Simulation summary

ZnTe [P6422], +2.25% shear strain between [0001] and [1-100]; HSE06; nearest-neighbor distance averaged over all atoms 2.684 angstrom; minimum first-shell coordination distance d_min of Zn 2.680 angstrom; longest Zn bond length in the first coordination shell 2.717 angstrom
CsSnCl3 (cesium tin chloride) [I4/mcm, No. 140], in the CsSnBr3 lattice; HSE06; nearest-neighbor distance averaged over all atoms 3.136 angstrom; average Cl-site bond length (2 nearest neighbors) 2.923 angstrom
LaHBr2 [R3m, No. 160], in the LaHCl2 lattice; HSE06+D3; nearest-neighbor distance averaged over all atoms 2.670 angstrom; average Br-site bond length (6 nearest neighbors) 3.014 angstrom
V-Cu compound VCu3 [Pm-3m, No. 221], in the VIr3 lattice; r2SCAN; nearest-neighbor distance averaged over all atoms 2.694 angstrom; average Cu-site bond length (12 nearest neighbors) 2.694 angstrom
SrPbCdO2Br2 [Cm, No. 8], in the BaPbCdO2Br2 lattice; HSE06; nearest-neighbor distance averaged over all atoms 2.454 angstrom; average Sr-site bond length (3 nearest neighbors) 2.464 angstrom
Rh-Cu-In-Sn compound Rh3Cu6InSn2 [C2/m, No. 12], shear strain of +1.5% between the [010] and [100] directions; r2SCAN; nearest-neighbor distance averaged over all atoms 2.689 angstrom; minimum first-shell coordination distance d_min of Rh 2.686 angstrom; longest Rh bond length in the first coordination shell 2.758 angstrom
ordered CdBeS1.5Se0.5 [R3m, No. 160], -1.5% [1-100] uniaxial strain, lateral dimensions fixed; r2SCAN; nearest-neighbor distance averaged over all atoms 2.276 angstrom; minimum first-shell coordination distance d_min of Se 2.205 angstrom; longest Se bond length in the first coordination shell 2.310 angstrom
Ta3Mn3Ir3Al2Tl [Imm2, No. 44], -2.25% equibiaxial strain in (001), other strain components zero; r2SCAN; nearest-neighbor distance averaged over all atoms 2.574 angstrom; minimum first-shell coordination distance d_min of Al 2.576 angstrom; longest Al bond length in the first coordination shell 2.605 angstrom